adsorbed layer of Nb atoms on Si-terminated NbSi2(10-12), A = 1.53 nm²
functional: RPBE//rev-vdW-DF2
remark: not checked against measurements; the surface itself rearranges; lies above a mixture of thinner and denser layers in rev-vdW-DF2; may be far too high, as forms that rebuild the surface were set aside
adlayer formation energy per adsorbate at 3.9/nm², with bulk Nb as the reference state: 0.13 eV
adlayer formation energy per adsorbate at 9.1/nm², with bulk Nb as the reference state: 0.24 eV
adlayer formation energy per adsorbate at 10.4/nm², with bulk Nb as the reference state: 0.27 eV
adlayer formation energy per adsorbate at 14.3/nm², with bulk Nb as the reference state: 0.26 eV

Cl/β-Mo2N(001) (atomic adlayer, Mo/N-terminated substrate), A = 1.08 nm²
functional: rev-vdW-DF2
remark: not checked against measurements; a forced packing, past saturation
average formation energy per adsorbate with respect to Cl2 gas, 12.0 adsorbates/nm²: -1.83 eV